First-principles data

rhombohedral La₂TeH₄ (space group R-3m), phosphorus on the tellurium site (P_Te), x_P = 14.3%
functional: DFT-LDA
remark: doubtful
total magnetization of the cell: 0.333 Bohr magnetons
largest on-site spin moment: 0.212 Bohr magnetons

hexagonal ordered Ba₀.₅Sr₀.₅O (space group P-6m2), phosphorus on the oxygen site (P_O), 1 of 18 replaced
functional: r2SCAN meta-GGA
total magnetization of the cell: 0.999 Bohr magnetons
largest on-site spin moment: 0.304 Bohr magnetons

cubic TiAg₃NaTe₄ (space group P-43m), mercury on the silver site (Hg_Ag), 1 of 12 replaced
functional: AM05
total magnetization of the cell: 0.999 Bohr magnetons
largest on-site spin moment: 0.393 Bohr magnetons

ZnFePO5 (space group P-1), neutral Fe interstitial, 32-atom cell
functional: r2SCAN meta-GGA
remark: doubtful: the moment doesn't fit the electron count, so bands are partly filled on this k-mesh
total magnetization of the cell: 4.199 Bohr magnetons
largest on-site spin moment: 3.765 Bohr magnetons

PbCdOCl2 (space group P21/c), neutral Cl vacancy (2-fold site), 40-atom cell
functional: GGA-PBEsol
total magnetization of the cell: 1 Bohr magnetons
largest on-site spin moment: 0.086 Bohr magnetons

RbAcIn2Br6 (space group R3), Zn substituting for In (site 1 of 2), 1 in 6
functional: r2SCAN meta-GGA
total magnetization of the cell: 1 Bohr magnetons
largest on-site spin moment: 0.359 Bohr magnetons

cubic GaRbFr₂F₆ (space group Fm-3m), germanium on the gallium site (Ge_Ga), 1 of 4 replaced
functional: r2SCAN+D3(BJ)-ATM
total magnetization of the cell: 1 Bohr magnetons
largest on-site spin moment: 0.307 Bohr magnetons

trigonal TiLi₂N₂ (space group P-3m1), neutral vacancy on the titanium sublattice (V_Ti), 45-site supercell
functional: optB88-vdW
remark: doubtful: the moment doesn't fit the electron count, so bands are partly filled on this k-mesh
total magnetization of the cell: 1.738 Bohr magnetons
largest on-site spin moment: 0.179 Bohr magnetons